Computed values

Crystal  System  Method  Remark  Intrinsic coercive field for forward switching, from the steepest slope of the energy path [MV/cm]  Intrinsic switching field from the maximum slope of the energy path, backward [MV/cm]
Gd-substituted polar orthorhombic HfO₂ with Gd on 6.25% of cation sites and 1.56% of the O sites vacant to compensate it  ε = -2% (biaxial), (001) film, Hf₃₀Gd₂O₆₃ SQS supercell, uniform P reversal, oxygen moving across the cation planes via a Pbcm structure  LDA  the same calculation in r2SCAN+rVV10 missed its lab check; real films switch at far lower fields  22.0  21.9
Ca-doped wurtzite ZnO with Ca on 25% of cation sites  ε = +3% (biaxial), (0001) film, Zn₃₆Ca₁₂O₄₈ SQS supercell, collective wurtzite-to-wurtzite inversion via the layered-hexagonal geometry  r2SCAN+rVV10  this method missed its lab check; real films switch at far lower fields  10.8  10.4
polar Pca2₁ phase of ZrO₂ with 6.25 cat.% Ca and 6.25 cat.% W  0 GPa, one Zr₂₈Ca₂W₂O₆₄ quasirandom supercell, spatially uniform +P to −P switching, tetragonal pathway  LDA  the same calculation in r2SCAN+rVV10 missed its lab check; real films switch at far lower fields  7.8  8.7
Sr-substituted polar orthorhombic Hf₀.₅Zr₀.₅O₂ with Sr on 6.25% of cation sites and 3.12% of the O sites vacant to compensate it  ε = 0% (biaxial), (001) film, Hf₁₅Zr₁₅Sr₂O₆₂ SQS supercell, uniform P reversal, oxygen moving across the cation planes via a Pbcm structure  LDA  the same calculation in r2SCAN+rVV10 missed its lab check; real films switch at far lower fields  17.8  18.2